DFT results

Within r²SCAN, an additional Rh atom in F-doped silica glass (SiOF) with 7% F (total charge 0, sample mean over the set of cells) (remark: the glass is a bond-switching model) is found to have a Bader charge of Rh at the highest-energy point of the migration path of 0.06 e, a N↑ − N↓ at the saddle point of migration of 1 Bohr magnetons, a dNN(Rh) at the migration transition state of 2.14 Å and a strain energy of the amorphous host at the migration saddle point of 1.62 eV.
the gas-phase dissociative electron attachment e⁻ + HfMeF3 → HfMeF2⁻ + F was studied in PBE0-D3(BJ)//ωB97X-D3(BJ) (remark: not checked against measurements), where its thermochemical threshold Eth(0 K) equals 6.14 eV.
Within optB88-vdW//r2SCAN+rVV10, the reaction Zr(NMe2)4 → Zr(NMe2)3* + NMe2* (Zr(NMe2)4 = tetrakis(dimethylamido)zirconium) on clean Mo(110) surface (A = 1.12 nm² per cell) (remark: r2SCAN+rVV10 missed its lab check on barriers; a higher saddle may lie on the way) is found to have a ΔE‡ relative to the separated reactants of -2.96 eV.
Within RPBE, a 3-atom Cu cluster on Rh(111) (lowest form found, unreacted with the surface) (remark: the same calculation in r2SCAN+rVV10 missed its lab check) is found to have an Eb/n relative to isolated adatoms (positive = attractive) of 0.21 eV, an energy required to detach a single atom from the cluster onto the bare surface as an isolated adatom of 0.42 eV, an excess energy per atom relative to the bulk metal of 0.25 eV and a per-atom atomization energy of the supported cluster, to free atoms and the bare surface of 2.79 eV.
Within r2SCAN ΔSCF on r2SCAN+rVV10 geometries, a Si atom (in C3H9Si; bonded to 3 C, and to O of the surface) of the adsorbed product of the step O-H* + SiMe3(NMe2) → O-SiMe3* + HNMe2 on α-quartz SiO2(0001) with a geminal silanol density of 9.7 nm⁻² (at a coverage of 0.70/nm²) (remark: its lab check passed, but had no case like this; the product may have lower forms) is found to have a Si 2p3/2 binding energy (referenced to the vacuum level of the adsorbate-free surface, calibrated to one measured line) of 106.56 eV, a Si 2p3/2 CLS relative to the substrate component of -2.13 eV, an initial-state component of the Si 2p3/2 binding energy shift with respect to the substrate line of -1.95 eV and a relaxation contribution to the Si 2p3/2 chemical shift with respect to the substrate peak of -0.18 eV.
Within LC-ωPBE-D3(BJ)/SMD//B3LYP-D4, acidic Ga–N hydrolysis (cluster: GaCl2(H2O)-NH2, model for: GaN, etchant: aq. H3O⁺) (3 additional explicit water molecules, 1 M etchant, hydrolysis) (remark: this method missed its lab check; the change with temperature is unreliable; the metal has fewer neighbors than in many solids, so may react far more easily than its film; the metal may hold too few waters; ωB97M-V's barriers on metals are below measured ones) is found to have a per-bond log10 TST rate (rate in s⁻¹) for 1 M etchant at T = 80 °C of 1.8 and a per-bond log10 TST rate (rate in s⁻¹) for 1 M etchant at T = 160 °C of 2.2.
An ordered monolayer of the thiol C8H18S (R-SH → RS* + H*, R = octyl, H* on a surface anion) on bare rutile SnO2(110) (Γ = 3.11 molecules nm⁻², 2/cell) was studied in rev-vdW-DF2 (remark: this kind of calculation missed its lab check; sensitive to the slab's thickness; such tilts were far too large), where its tail tilt ⟨θ⟩ from the surface normal equals 56.5 °.
HNMe2 adsorbed on bare monoclinic HfO2(001) (0.95 intact molecules per nm²) was studied in HSE06-D3//r2SCAN+rVV10 (remark: the surface is metastable, as it has a lower form), where its energy of adsorption, negative when adsorption is favorable equals -1.70 eV.